Simulation summary

gallium zinc oxide (amorphous, 1 Ga per 2 Zn), O atom (neighbours Ga at 1.84 Å (which has 4 O), Zn at 1.96 Å (4 O), Zn at 2.02 Å (4 O), Ga at 2.12 Å (4 O); 2.95 Å from the defect) at an O vacancy holding one H (charge +1; as H on metal; the missing O was bonded to 2 Ga and 1 Zn; nearest metals Zn at 1.9 Å, Ga at 2.0 Å, Ga at 2.4 Å, Zn at 3.2 Å and Ga at 3.3 Å) | r²SCAN (remark: such values missed their lab check; a learned potential made the glass) | quadrupole coupling C_Q of ¹⁷O -1.75 MHz | field-gradient asymmetry η 0.71
amorphous mixed oxide of indium, gallium and zinc in the atomic proportions 2:1:2, O atom (neighbours Ga at 1.89 Å (which has 4 O), In at 2.09 Å (6 O), In at 2.25 Å (6 O); 2.84 Å from the defect) at an O vacancy holding one H (charge -1; as H on metal; the missing O was bonded to 3 In and 1 Zn; nearest metals In at 1.8 Å, In at 2.2 Å, Zn at 2.2 Å, In at 2.3 Å and Zn at 3.7 Å) | LAK on r²SCAN geometries (remark: such values missed their lab check; a learned potential made the glass; it may ionize in a larger cell; metals trap two of the electrons, and in HSE06 such forms are almost never as stable as charge +1) | quadrupole coupling C_Q of ¹⁷O 4.27 MHz | field-gradient asymmetry η 0.10
amorphous In-Ga-Zn oxide (In:Ga:Zn = 4:1:1), O atom (bonded to 2 In and 1 Ga; 3.68 Å from the defect) at an O vacancy holding one H (charge -1; as H on metal; the missing O was bonded to 2 In, 1 Ga and 1 Zn; nearest metals Zn at 2.0 Å, In at 2.2 Å, In at 2.3 Å, Ga at 2.5 Å and Ga at 3.3 Å) | LAK on r²SCAN geometries (remark: such values missed their lab check; a learned potential made the glass; it may ionize in a larger cell; metals trap two of the electrons, and in HSE06 such forms are almost never as stable as charge +1) | quadrupole coupling C_Q of ¹⁷O 4.24 MHz
amorphous mixed oxide of indium, gallium and zinc in the atomic proportions 2:3:1, O atom (bonded to 2 In, 1 Ga and 1 Zn; to 2 In and 1 Ga without the defect; 3.08 Å from the defect) at interstitial H (charge -1; as a hydroxyl; nearest metals Ga at 2.4 Å, Ga at 2.5 Å, In at 2.6 Å, Ga at 2.7 Å and In at 2.9 Å) | r²SCAN (remark: such values missed their lab check; a learned potential made the glass; it may ionize in a larger cell; metals trap two of the electrons, and in HSE06 such forms are almost never as stable as charge +1) | quadrupole coupling C_Q of ¹⁷O 3.94 MHz | field-gradient asymmetry η 0.11
amorphous mixed oxide of indium, gallium and zinc in the atomic proportions 1:4:1, O atom (bonded to 3 Ga at 1.83 to 1.96 Å), quenched, defect-free, sample ID 8 | r²SCAN (remark: such values missed their lab check; a learned potential made the glass) | quadrupole coupling C_Q of ¹⁷O 4.70 MHz | field-gradient asymmetry η 0.28
amorphous In-Zn oxide (In:Zn = 2:1), O atom (bonded to 4 In at 2.12 to 2.26 Å), defect-free, quenched sample 7 | r²SCAN (remark: such values missed their lab check; a learned potential made the glass) | quadrupole coupling C_Q of ¹⁷O -0.74 MHz | field-gradient asymmetry η 0.71
amorphous mixed oxide of indium, gallium and zinc in the atomic proportions 1:1:2, O atom (bonded to 1 In, 1 Ga and 2 Zn; 2.68 Å from the defect) at an O vacancy (charge +2; the missing O was bonded to 1 In, 1 Ga and 1 Zn; nearest metals In at 2.2 Å, Ga at 2.3 Å, Zn at 2.4 Å, Zn at 3.2 Å and Zn at 3.3 Å) | LAK on r²SCAN geometries (remark: such values missed their lab check; a learned potential made the glass) | quadrupole coupling C_Q of ¹⁷O -2.38 MHz
amorphous mixed oxide of indium, gallium and zinc in the atomic proportions 3:1:1, O atom (bonded to 3 In and 1 Ga; 3.33 Å from the defect) at interstitial H (charge +1; as a hydroxyl; nearest metals Zn at 2.4 Å, Zn at 2.4 Å, In at 2.7 Å, In at 2.9 Å and Ga at 3.0 Å) | r²SCAN (remark: such values missed their lab check; a learned potential made the glass) | quadrupole coupling C_Q of ¹⁷O -3.09 MHz | field-gradient asymmetry η 0.83
amorphous Ga-Zn oxide (Ga:Zn = 1:5), O atom (of a hydroxyl; neighbours Zn at 2.01 Å (which has 4 O), Zn at 2.03 Å (4 O), Zn at 2.07 Å (4 O); H at 0.968 Å; 0.97 Å from the defect) at interstitial H (charge +1; as a hydroxyl; nearest metals Zn at 2.3 Å, Zn at 2.5 Å, Zn at 2.5 Å, Zn at 2.6 Å and Zn at 2.7 Å) | HSE06 on r²SCAN geometries (remark: such values missed their lab check; a learned potential made the glass) | quadrupole coupling C_Q of ¹⁷O -6.27 MHz | field-gradient asymmetry η 0.12
amorphous mixed oxide of indium, gallium and zinc in the atomic proportions 5:1:3, O atom (bonded to 2 In and 2 Zn; 3.03 Å from the defect) at an O vacancy holding one H (charge +1; as H on metal; the missing O was bonded to 2 In and 2 Zn; nearest metals Zn at 1.9 Å, Zn at 2.0 Å, In at 2.2 Å, In at 2.4 Å and Ga at 3.3 Å) | r²SCAN (remark: such values missed their lab check; a learned potential made the glass) | quadrupole coupling C_Q of ¹⁷O 2.52 MHz | field-gradient asymmetry η 0.29
indium zinc oxide (amorphous, 1 In per 3 Zn), O atom (bonded to 3 In and 1 Zn; 3.80 Å from the defect) at an O vacancy (charge +2; the missing O was bonded to 1 In and 4 Zn; nearest metals Zn at 2.0 Å, Zn at 2.1 Å, Zn at 2.3 Å, In at 2.4 Å and Zn at 3.0 Å) | LAK on r²SCAN geometries (remark: such values missed their lab check; a learned potential made the glass; includes a lasting rearrangement of the glass) | quadrupole coupling C_Q of ¹⁷O -1.19 MHz
gallium zinc oxide (amorphous, 5 Ga per 1 Zn), O atom (bonded to 2 Ga and 1 Zn at 1.87 to 1.98 Å), quenched, defect-free, sample ID 8 | r²SCAN (remark: such values missed their lab check; a learned potential made the glass) | quadrupole coupling C_Q of ¹⁷O -2.81 MHz | field-gradient asymmetry η 0.48